Computed values

compound	space group	case	method	result	lab value
ordered Ge0.625Si0.375	Cm	B replacing Si (site 3 of 3), sublattice concentration 1/12	PBEsol	lattice constant a 13.00 angstrom; unit-cell edge length b 3.909 angstrom; c lattice constant 6.781 angstrom; mean dopant–neighbour distance over the 4 closest atoms 2.126 angstrom; per-atom volume change ΔV/V0 -2.684 %	-
ZrSnSi2SO7	Cm	-	r2SCAN	lattice constant a 9.220 angstrom; unit-cell edge length b 6.679 angstrom; c lattice constant 6.082 angstrom; D_calc 4.482 g cm⁻³; mean NN distance 1.737 angstrom; avg. distance from Zr to its 7 NNs 2.218 angstrom	-
NbMoS2Se2	P-6m2	In replacing Nb, sublattice concentration 1/4	PBE+D3(BJ)	lattice constant a 3.327 angstrom; c lattice constant 12.24 angstrom; mean dopant–neighbour distance over the 6 closest atoms 2.597 angstrom; per-atom volume change ΔV/V0 2.557 %	-
ordered In0.8Al0.2P	Cm	-	PBE	lattice constant a 7.184 angstrom; unit-cell edge length b 4.148 angstrom; c lattice constant 17.11 angstrom	-
MgCu2Sn	P63/mmc	Bi substituting for Sn, 1 in 6	PBE	lattice constant a 4.499 angstrom; c lattice constant 7.922 angstrom; mean dopant–neighbour distance over the 14 closest atoms 3.078 angstrom; per-atom volume change ΔV/V0 2.236 %	-
In4NP2Sb	P-4m2	-	PBE	lattice constant a 4.184 angstrom; c lattice constant 11.66 angstrom	-
IrNi3 intermetallic	R-3m	-	PBE	lattice constant a 2.613 angstrom; c lattice constant 24.65 angstrom; D_calc 12.58 g cm⁻³; mean NN distance 2.520 angstrom; min. internuclear distance 2.492 angstrom	-
zirconium molybdenum sulfide (ZrMoS4)	Pmmn	Hf replacing Zr, sublattice concentration 1/4	PBE+D3(BJ)	lattice constant a 3.312 angstrom; unit-cell edge length b 11.77 angstrom; c lattice constant 5.852 angstrom; mean dopant–neighbour distance over the 6 closest atoms 2.528 angstrom; per-atom volume change ΔV/V0 -0.172 %	-
reidite (zirconium orthosilicate)	-	-	PBEsol	lattice constant a 4.734 angstrom; c lattice constant 10.46 angstrom	a = 4.73, c = 10.48 Å (scheelite type)
La4Se3S	Pm-3m	-	PBE	lattice constant a 6.055 angstrom	-
MgZnGe2O6	R3	-	PBEsol	lattice constant a 4.969 angstrom; c lattice constant 13.83 angstrom	-
ordered Ge0.875Si0.125	P3m1	Al replacing Si, sublattice concentration 1/4	r2SCAN	lattice constant a 3.984 angstrom; c lattice constant 13.12 angstrom; mean dopant–neighbour distance over the 4 closest atoms 2.449 angstrom; per-atom volume change ΔV/V0 0.669 %	-
ordered Si0.5Sn0.5	R3m	Sb replacing Sn (site 4 of 5), dopant: Sb, 20%	PBEsol	lattice constant a 4.191 angstrom; c lattice constant 53.38 angstrom; mean dopant–neighbour distance over the 4 closest atoms 2.849 angstrom; per-atom volume change ΔV/V0 0.922 %	-
Zr2Au	I4/mmm	-	PBE	lattice constant a 3.308 angstrom; c lattice constant 11.69 angstrom; D_calc 9.851 g cm⁻³; mean NN distance 2.998 angstrom; min. internuclear distance 2.998 angstrom	a = 3.28, c = 11.6 Å (C11b)
indium gallium aluminum phosphide (In2Ga3AlP6)	Cm	-	PBEsol	lattice constant a 14.66 angstrom; unit-cell edge length b 3.933 angstrom; c lattice constant 9.422 angstrom; D_calc 4.139 g cm⁻³; mean NN distance 2.385 angstrom; angle between the a and c axes of the conventional cell 105.8 deg	-
palladium(II) selenate	C2/c	Ag replacing Pd, dopant: Ag, 16.7%	PBEsol	lattice constant a 7.942 angstrom; unit-cell edge length b 6.255 angstrom; c lattice constant 7.739 angstrom; mean dopant–neighbour distance over the 4 closest atoms 2.133 angstrom; per-atom volume change ΔV/V0 0.294 %	-
ordered Ge0.125Si0.875	R3	-	PBEsol	lattice constant a 9.394 angstrom; c lattice constant 5.742 angstrom	-
CuBiSCl2	Cmcm	I replacing S, sublattice concentration 1/6	PBE+D3(BJ)	lattice constant a 4.218 angstrom; unit-cell edge length b 12.35 angstrom; c lattice constant 8.507 angstrom; mean dopant–neighbour distance over the 2 closest atoms 2.789 angstrom; per-atom volume change ΔV/V0 4.545 %	-
ordered Ni2Ge0.5Si0.5	Pmn2_1	-	PBEsol	lattice constant a 3.732 angstrom; unit-cell edge length b 5.006 angstrom; c lattice constant 7.092 angstrom; D_calc 8.407 g cm⁻³; mean NN distance 2.323 angstrom; avg. distance from Ni to its 13 NNs 2.554 angstrom	-
ordered GaTe0.25Se0.75	P3m1	S replacing Se (site 2 of 3), sublattice concentration 1/12	PBE+D3(BJ)	lattice constant a 3.842 angstrom; c lattice constant 16.20 angstrom; mean dopant–neighbour distance over the 3 closest atoms 2.397 angstrom; per-atom volume change ΔV/V0 -0.706 %	-
boron monophosphide	R-3m	Ge replacing P, dopant: Ge, 6.25%	PBE	lattice constant a 3.228 angstrom; c lattice constant 15.90 angstrom; mean dopant–neighbour distance over the 4 closest atoms 2.119 angstrom; per-atom volume change ΔV/V0 1.235 %	-
15R-SiC	R3m	-	LDA	lattice constant a 3.067 angstrom; c lattice constant 37.63 angstrom	a = 3.073, c = 37.7 Å (15R1 (cchch stacking), hexagonal axes)
MgCdZnO3	P3m1	Mn substituting for Zn, 1 in 4	PBE	lattice constant a 3.147 angstrom; c lattice constant 7.839 angstrom; mean dopant–neighbour distance over the 6 closest atoms 2.202 angstrom; per-atom volume change ΔV/V0 0.786 %	-
indium aluminum arsenide (InAl5As6)	P-3m1	-	PBE	lattice constant a 3.816 angstrom; c lattice constant 18.59 angstrom	-